Ba2GeO3 [P-3] by r2SCAN → ρ_calc 5.58 g/cm^3, cohesive energy per atom 5.22 eV atom⁻¹